First-principles data

We ran strained cells' levels (r2SCAN, without spin-orbit coupling) on rhombohedral Mg<sub>2</sub>GaSbO<sub>6</sub> (space group R3) and found that its electrons' deformation potential is 7.2 eV.
When orthorhombic Li<sub>5</sub>BiS<sub>4</sub> (space group Immm) is calculated with strained cells' levels (r2SCAN, without spin-orbit coupling), the electrons' deformation potential is 3.7 eV.
We ran strained cells' levels (r2SCAN, without spin-orbit coupling) on half-Heusler LiGaSi and found that its electrons' deformation potential is 3.6 eV.
When defect chalcopyrite cadmium indium selenide (space group I-4) is calculated with strained cells' levels (r2SCAN, without spin-orbit coupling), the electrons' deformation potential is 2.1 eV.